Within HSE06 on r²SCAN geometries, an O atom (bonded to 2 In, 1 Ga and 1 Zn; to 1 In, 1 Ga and 1 Zn without the defect; 2.72 Å from the defect) at an O vacancy (charge +2; the missing O was bonded to 1 In and 2 Zn; nearest metals Zn at 2.2 Å, In at 2.4 Å, Zn at 3.0 Å, Ga at 3.1 Å and Ga at 3.2 Å) in low-density amorphous InGaZnO4 (5.24 g/cm³) (remark: such values missed their lab check; a learned potential made the glass) is found to have a ¹⁷O NMR quadrupolar coupling parameter C_Q of 3.08 MHz.